| Formula | Space group | Method | Result |
|---|---|---|---|
| rhombohedral Cu₁₅Ni₂Sr₂ | No. 166 | r²SCAN | Im ε_inter at ħω = 0.5 eV 96; Im ε_inter at ħω = 0.75 eV 47; Im ε_inter at ħω = 1 eV 36; Im ε_inter at ħω = 1.25 eV 29; Im ε_inter at ħω = 1.5 eV 21; Im ε_inter at ħω = 2 eV 15 |
| tetragonal YOF | P4/nmm | r²SCAN | Y 4d electron count per atom (filled states) 1.1; VBM-referenced center of mass of the occupied Y 4d partial DOS -2.66 eV; O 2p electron count per atom (filled states) 4.9; VBM-referenced center of mass of the occupied O 2p partial DOS -1.42 eV; F 2p electron count per atom (filled states) 5.6; VBM-referenced center of mass of the occupied F 2p partial DOS -4.15 eV |